Simulation summary

| Compound | Symmetry | Case | Theory | Defect formation energy for a midgap Fermi level, minimized over the allowed atomic chemical potentials [eV] | ΔEf of the interstitial (EF at mid-gap, μ of the pure element) [eV] |
|---|---|---|---|---|---|
| magnesium zinc sulfide (MgZnS2) | P-4m2, #115 | O(i) center | the study of a defect (r²SCAN, against HSE06's band edges) | 1.85 | -0.74 |